the reaction Co(tmeda)Cl2* → Co(CH3N(CH2)CH2CH2N(CH3)CH3)Cl2* + H* on Si-terminated CoSi2(111) precovered with 2.7 N(CH3)2 per nm², 1.49 nm² cell, tmeda: tetramethylethylenediamine
functional: optB88-vdW//rev-vdW-DF2
remark: the same calculation in rev-vdW-DF2 missed its lab check on clean surfaces' barriers; a bond is so stretched that an adsorbate may be little more than its pieces; includes a transfer of charge that depends on the cell, and is probably overstated; further bonds break past the saddle
forward barrier Ea,fwd, referenced to the adsorbed reactant: 2.06 eV

a-InGaO (In:Ga = 1:1), O atom (bonded to 2 In and 1 Ga; 2.30 Å from the defect) at an O vacancy holding one H (charge -1; as H on metal; the missing O was bonded to 1 In and 3 Ga; nearest metals In at 1.5 Å, Ga at 1.7 Å, Ga at 2.1 Å, Ga at 2.7 Å and Ga at 3.0 Å)
functional: r2SCAN
remark: such values missed their lab check; a learned potential made the glass; metals trap two of the electrons, and in HSE06 such forms are almost never as stable as charge +1; includes a lasting rearrangement of the glass
electric quadrupole coupling constant C_Q of the O-17 nucleus: 4.13 MHz
EFG asymmetry parameter η: 0.53

amorphous Si₂N₂O terminated with 1.7 NH₂, 3.4 OH and 3.4 NH groups per nm², etch step (*N)(*O)2Si(NH2) + HCl(g) → (*O)2SiCl(NH2) + *NH (HCl breaking the Si-N back bond), Si site with initial bond lengths Si-O 1.63, 1.64 Å and Si-N 1.71, 1.72 Å, breaking the 1.72 Å bond, 1.18 nm² cell
functional: rev-vdW-DF2//r2SCAN+rVV10
remark: not checked against measurements; its edge-sharing tetrahedra may be unusually reactive; one patch of a glass that a learned potential made; one site of one small amorphous model; the surface is metastable, as it has a lower form
ΔE (separated reactants → product): 0.14 eV

wurtzite aluminum nitride (P6₃mc, no. 186), Re(Al) center, net magnetization 2 μB (q = +2), 1 μB (q = +1)
functional: r2SCAN
configuration-coordinate difference ΔQ between the q = +2 and q = +1 equilibrium geometries: 2.34 amu^½ Å
maximum ionic displacement between the +2 and +1 charge states: 0.15 Å

amorphous phase of In-Ga-Zn-O with 3:1:1 cation stoichiometry, O atom (bonded to 2 In and 1 Ga; 2.53 Å from the defect) at an O vacancy holding one H (charge +1; as H on metal; the missing O was bonded to 2 In and 1 Ga; nearest metals Ga at 1.8 Å, In at 2.1 Å, In at 2.6 Å, In at 3.2 Å and In at 3.7 Å)
functional: r2SCAN
remark: not checked against measurements; a learned potential made the glass; without the cell's charged background, about 0.2 eV higher per unit of positive charge; with the core hole its sign may differ
initial-state ΔBE(O 1s) vs. the O mean in the defect-free film: 0.19 eV
initial-state O 1s core-level shift (CLS) from the same atom's binding energy in the pristine structure: 0.34 eV

surface reaction MoOCl₄_ads → MoCl₄_ads + O_ads on Mo(110) with 10.7 × 10¹⁴ cm⁻² of preadsorbed CO, A = 1.12 nm²
functional: harmonic transition-state theory on RPBE//rev-vdW-DF2
remark: the layer rearranges into a higher form than its reference, and a lower one may exist; any barrier to entering the layer is left out; only an estimate, as no saddle converged
log10(reaction probability per collision from the gas) at 300 °C, site blocking by the layer ignored: -29.7

a-GaZnO (Ga:Zn = 2:1), H atom (of a hydroxyl; nearest O at 0.993 and 1.68 Å; its O has Ga at 1.84 Å (which has 4 O), Ga at 1.92 Å (5 O)) at interstitial H (charge +1; as a hydroxyl; nearest metals Ga at 2.3 Å, Ga at 2.4 Å, Ga at 2.6 Å, Ga at 3.3 Å and Ga at 3.3 Å)
functional: HSE06 on r2SCAN geometries
remark: such values missed their lab check, which had only other elements; a learned potential made the glass
²H NMR quadrupolar coupling parameter C_Q: 0.210 MHz
EFG asymmetry parameter η: 0.14

amorphous phase of In-Ga-Zn-O with 1:2:1 cation stoichiometry, Zn atom (bonded to 5 O; 3.54 Å from the defect) at an O vacancy holding one H (charge +1; as H on metal; the missing O was bonded to 1 In and 2 Ga; nearest metals Ga at 1.7 Å, In at 2.7 Å, Ga at 2.9 Å, Ga at 3.0 Å and Zn at 3.1 Å)
functional: r2SCAN
remark: such values missed their lab check; a learned potential made the glass
C_Q(⁶⁷Zn): 15.6 MHz
EFG asymmetry parameter η: 0.69

atomic H adlayer on Al-terminated Ni₂Al₃(10-11), A = 1.21 nm²
functional: RPBE//rev-vdW-DF2
remark: not checked against measurements; the surface itself rearranges
average formation energy per adsorbed species at 14.9 per square nanometre, relative to H₂ in the gas phase: 0.00 eV
average formation energy per adsorbed species at 16.5 per square nanometre, relative to H₂ in the gas phase: 0.02 eV
average formation energy per adsorbed species at 20.7 per square nanometre, relative to H₂ in the gas phase: 0.07 eV

4H-silicon carbide, P(Si)–C(Si) complex, 4H polytype, charge 0, spin 1/2, on the quasi-cubic site of Si and the quasi-cubic site of Si, about C1 symmetry, nucleus: Si with 4 C at 1.88 to 1.90 Å, 2.67 Å from the atom with the most spin
functional: HSE06
remark: this charge is never the stable one; the isotropic part lacks core polarization
eigenvalue of A(²⁹Si) closest to zero: -47.7 MHz
²⁹Si hyperfine parameter A2 (principal values ordered by magnitude): -48.9 MHz
largest-magnitude principal value of the ²⁹Si hyperfine tensor: -57.7 MHz

H_i in a-In-Ga-Sn-O (In:Ga:Sn = 4:1:1), 155-atom supercell, sample 6
functional: HISS + transition-state theory with r2SCAN prefactors
remark: a learned potential made the glass; the activation energy is too high, to judge by measurements on In-Ga-Zn oxides
log10 of the defect diffusion coefficient in cm²/s for charge state +1 at 100 °C: -22.8
log10 of the defect diffusion coefficient in cm²/s for charge state +1 at 200 °C: -18.3
log10 of the defect diffusion coefficient in cm²/s for charge state +1 at 300 °C: -15.3
log10 of the defect diffusion coefficient in cm²/s for charge state +1 at 400 °C: -13.1

rhombohedral lanthanum aluminate, Sr(La)–Si(Al) complex, in the q = 0 charge state
functional: r2SCAN
net Bader charge of one oxygen atom located 3.3 Å from the centre of the defect: -1.56 e
net Bader charge of one oxygen atom located 4.0 Å from the centre of the defect: -1.57 e
net Bader charge of one oxygen atom located 4.2 Å from the centre of the defect: -1.56 e